- formation of Ta((CH$_3$)$_3$CNH)(N(CH$_3$)$_2$)3(OH) from Ta((CH$_3$)$_3$CN)(N(CH$_3$)$_2$)3 and H$_2$O in the gas phase: PW6B95-D3(BJ)//ωB97X-D3(BJ) (remark: not checked against measurements) enthalpy of reaction at 298 K -86.7 kJ/mol
- fifth intermediate in the aqueous cleavage of the Si-N bond of Si(NH2)3-NHSi(NH2)3 (a cluster model of silicon nitride) by acid hydrolysis with H3O⁺, 3 further explicit waters, etchant at 1 mol/L, associative path; at this point: adduct: ωB97M-V/SMD//B3LYP-D4 Wiberg index of the scissile Si–N bond to the leaving group 0.43, partial charge on the central Si from IAO population analysis 1.73 e, leaving N atom charge (IAO) -0.94 e, Wiberg bond index (WBI) for the new Si-O bond 0.73
- a single Mo adatom on Cu(100) with a quarter monolayer of S: RPBE (remark: not checked against measurements; the adatom is metastable, as it's lower once it enters or rearranges the surface; functionals disagree on its spin; the added element's arrangement is assumed) surface migration energy by the hopping mechanism, easiest direction 0.648 eV
- TiN (Fm-3m), randomly placed Ti vacancies, 2.9 per 100 lattice sites, or 6% of the Ti sites: PBEsol typical spacing from one titanium atom to the closest other titanium atom 2.91 Å, typical nearest-neighbor distance from Ti to N 2.06 Å, typical spacing from one nitrogen atom to the closest other nitrogen atom 2.92 Å
- hcp Ru(0001) / Ti-terminated Mn5Si3-type Ti5Si3(10-10) junction, stacking from bottom to top, 17:3 coincidence cell, strain ≤ 2.5%, close-packed rows rotated by 13° from one crystal to the next: PBEsol (remark: the same calculation in r2SCAN missed its lab check; an idealized interface) work of adhesion between bottom Ru and top Ti$_5$Si$_3$ 5.00 J m⁻²
- N at the Σ7 (21-30)[0001] symmetric tilt grain boundary in hcp Ru, one solute atom per 0.61 nm²: r2SCAN (remark: only its sign was checked against measurements; a lower, rearranged form isn't counted; the host has moments that may be an artifact) ΔW$_{sep}$ per solute atom (Rice-Wang), solute at the most stable site of either fracture surface, negative for embrittlement -0.97 eV, segregation-induced change in ideal work of fracture per unit area, solute at its most stable site on either fracture surface -0.25 J m⁻²
- interstitial nitrogen just below the silicon-terminated (112) surface of tetragonal MoSi$_2$, N: 1.2 at./nm², strongest-binding site 2.15–4.3 Å deep: rev-vdW-DF2 h_N above the clean-surface top atomic plane -3.41 Å, d$_{min}$(N–Si) 1.76 Å, d$_{min}$(N–Mo) 2.00 Å, partial charge on N from Bader analysis -1.96 e
- triniobium aluminide (Nb$_3$Al) (Pm$\bar{3}$n), aluminum self-interstitial (Al$_{i}$): PBEsol + defect scattering theory (remark: not checked against measurements; the lattice has imaginary phonons in one or more functionals; may not be converged with the cell's size; a host atom left its site as it relaxed; may depend on the cell's size) dρ_0/dc (c → 0) 61.1 μΩ cm per at.%
- H-saturated Si(111) (one H bonded to each top Si atom) after 6.9 H per nm² has been adsorbed, removal of one surface atom as SiH4(g), periodic surface cell, 1.15 nm² in area: RPBE//r2SCAN+rVV10 (remark: not checked against measurements; a rebuilt layer, which a real surface needn't reach; an upper bound) E$_{rem}$, lowest value among the sites found, any ligands sourced from the surface 0.31 eV
- a free-standing (011) film of 8 cation layers cut from polar orthorhombic (Pca21) HfO2, polar axis c, 1×2 cell, with 3 × (OH⁻ added on the positive face and H⁺ added on the negative face) per 74 Å² cell: r2SCAN+rVV10 (remark: not checked against measurements; it may have no barrier to the lower form; only metastable) average bond distance in metal layer 1 counting from the positively polarised surface 2.067 Å, average bond distance in metal layer 2 counting from the positively polarised surface 2.131 Å, average bond distance in metal layer 3 counting from the positively polarised surface 2.134 Å, average bond distance in metal layer 4 counting from the positively polarised surface 2.131 Å, average bond distance in metal layer 5 counting from the positively polarised surface 2.131 Å, average bond distance in metal layer 6 counting from the positively polarised surface 2.129 Å
- polar orthorhombic (Pca21) HfO$_2$ with 50% Zr on the cation sites, the dopants filling adjacent cation planes in turn, normal to the a axis, unclamped Hf$_{16}$Zr$_{16}$O$_{64}$ supercell, homogeneous polarization inversion that interconverts the polar and nonpolar layers: PBEsol (remark: not checked against measurements; another path to the same state is lower) ΔE$_{sw}$ (switching barrier) 97.8 meV per formula unit
- In-Ga-Zn oxide (amorphous, 3:1:2 metal atomic ratio), Ga atom (neighbours O at 1.80, 1.84, 1.85 and 1.87 Å; nearest metal Zn at 2.87 Å), quenched structure 3, no defects: r2SCAN ΔSCF (remark: not checked against measurements; a learned potential made the glass) XPS chemical shift ΔE$_b$ of the Ga 2p level relative to its mean in the defect-free film -0.25 eV
- am-InGaZnO$_4$, O atom (bonded to 1 Ga and 2 Zn; 2.51 Å from the defect) at an O vacancy (charge +2; the missing O was bonded to 2 In and 2 Zn; nearest metals Zn at 2.1 Å, In at 2.3 Å, In at 2.4 Å, Zn at 2.6 Å and Ga at 3.2 Å): HSE06 on r2SCAN geometries (remark: such values missed their lab check; a learned potential made the glass) ¹⁷O C_Q 5.70 MHz
- the reaction 3 MoO2Br2(g) + 4 CO(g) → Mo(s) + 2 MoOBr3(g) + 4 CO2(g): CCSD(T) with measured sublimation enthalpies Δ$_r$H(298 K) -2.24 eV
- one iridium atom on a free-standing graphene sheet with a 21.8° tilt boundary of 5- and 7-membered carbon rings: rev-vdW-DF2 on r2SCAN+rVV10 geometries (remark: the same calculation in r2SCAN+rVV10 missed its lab check) binding energy at the most stable site, relative to the free atom (positive = bound) 2.22 eV, transition-state energy for penetration relative to the free atom 1.37 eV, energy relative to an adatom on the pristine sheet at its deepest site -0.71 eV, transition-state energy of through-layer migration, adatom on the pristine layer as reference 2.87 eV
- In-Ga-Zn oxide (amorphous, 1:1:2 metal atomic ratio), Zn atom (bonded to 3 O and 1 H; to 4 O without the defect; 1.71 Å from the defect) at an O vacancy holding one H (charge -1; as H on metal; the missing O was bonded to 1 Ga and 2 Zn; nearest metals Ga at 1.8 Å, Zn at 2.0 Å, Zn at 2.6 Å, Zn at 3.2 Å and Zn at 3.7 Å): LAK on r2SCAN geometries (remark: such values missed their lab check; a learned potential made the glass; it may ionize in a larger cell; metals trap two of the electrons, and in HSE06 such forms are almost never as stable as charge +1; includes a lasting rearrangement of the glass) electric quadrupole interaction constant C_Q(⁶⁷Zn) -22.5 MHz
- organosilicate glass (SiCOH) with CH3/Si = 1/3 (Si$_{30}$C$_{10}$O$_{55}$H$_{30}$ model), reaction Si-CH3 + H2O → Si-OH + CH4 of one molecule with one Si-CH3 bond, one typical bond, r = 1.83 Å, θ(Si–C–X) = 110°/111°/111°, nearest neighbors of attacked Si: 3 O and 1 C, of leaving C: 3 H and 1 Si: r2SCAN on r2SCAN+rVV10 geometries (remark: the same calculation in r2SCAN+rVV10 missed its lab check on reaction energies; the glass is a bond-switching model) reaction energy ΔE (from the isolated molecule and bare glass, byproduct released as gas, negative if favorable) -1.23 eV
- reaction Ir(cod)(Cp)* → Ir(Cp)* + cod* on Ir(211), cod: 1,5-cyclooctadiene: rev-vdW-DF2 (remark: this method missed its lab check; a lower path, on which other bonds change too, may exist; only an estimate, as no saddle converged) forward barrier E$_a$,fwd, referenced to the adsorbed reactant 3.97 eV, apparent activation barrier, referenced to the gas-phase reactant 1.78 eV
- dimerized Si$_{0.5}$Ge$_{0.5}$(100) with OH at the Si end and H at the Ge end of each dimer, on alternating sides of the row, etch step (*Ge)(*GeH)(*Si)Si(OH) + HF(g) + H2O(g) → (*GeH)(*Si)SiF(OH) + *GeH + H2O(g) (HF breaking the Si-Ge back bond, with H2O as the proton's relay), reactant geometry at Si: r(Si–O) = 1.66, r(Si–Si) = 2.36, r(Si–Ge) = 2.39 and 2.47 Å, scissile bond 2.39 Å, A$_{cell}$ = 1.22 nm²: r2SCAN+rVV10 (remark: one random arrangement of the alloy) Δμ$_z$ per cell (TS − initial surface, z pointing out of the surface) -0.29 e Å, Hirshfeld atomic charge q(Ge) of the reacting atom at the TS 0.03 e, Hirshfeld atomic charge q(Si) of the reacting atom at the TS 0.23 e, Hirshfeld atomic charge q(F) of the reacting atom at the TS -0.28 e, Hirshfeld atomic charge q(O) of the reacting atom at the TS -0.22 e, post-reaction outward dipole of the simulation cell minus that of the pre-reaction surface (any gas-phase product excluded) -0.08 e Å
- 3C-gallium phosphide, gallium monovacancy (V$_{Ga}$), charge -1, spin 1, about C3v symmetry, nucleus: Ga with 4 P at 2.36 to 2.37 Å, 4.61 Å from the atom with the most spin, mean of 3 alike: HSE06 net spin within the atom's Voronoi cell -0.001 electrons, local s-channel spin population (PAW-sphere projection) -0.001 electrons, spin-up minus spin-down p occupation in the atom's PAW sphere -0.002 electrons, N$_d$↑ − N$_d$↓ in the atom's PAW sphere 0.001 electrons
- atomic S adsorbed on α-cristobalite SiO2(101) with 4.9 single silanols per nm², coverage 0.61 per nm², reacted: SOH (with OH from the surface, on Si): ωB97M-V//r2SCAN+rVV10 (remark: the same calculation in r2SCAN+rVV10 missed its lab check; other products may be lower) energy change on reactive adsorption of the gas-phase molecule (negative if exothermic) -1.38 eV
- an isolated pair of neutral Ca and Hf atoms, lowest electronic state found, relative to the separate atoms: scalar-relativistic Hartree-Fock (remark: not checked against measurements; lacks spin-orbit coupling, which matters here) pair interaction energy at an interatomic distance of 1 Å 150.3 eV, pair interaction energy at an interatomic distance of 1.1 Å 99.21 eV, pair interaction energy at an interatomic distance of 1.2 Å 67.31 eV, pair interaction energy at an interatomic distance of 1.3 Å 46.60 eV, pair interaction energy at an interatomic distance of 1.4 Å 32.70 eV, pair interaction energy at an interatomic distance of 1.5 Å 23.18 eV
- gas-phase dissociation TaCl4(OEt)⁻ → TaCl4 + OEt⁻: ωB97M-V//ωB97X-D3(BJ) (remark: not checked against measurements) 0 K dissociation energy 4.67 eV
- gaseous Mg(iPr)Cl, name: chloro(isopropyl)magnesium: binary-encounter-Bethe (BEB) theory on Hartree-Fock orbitals with an ωB97M-V threshold (remark: not checked against measurements) Maxwellian electron-impact ionization rate coefficient at T$_e$ = 2 eV 4.5e-16 m³/s, Maxwellian electron-impact ionization rate coefficient at T$_e$ = 3 eV 3.4e-15 m³/s, Maxwellian electron-impact ionization rate coefficient at T$_e$ = 5 eV 2.1e-14 m³/s, Maxwellian electron-impact ionization rate coefficient at T$_e$ = 10 eV 1.1e-13 m³/s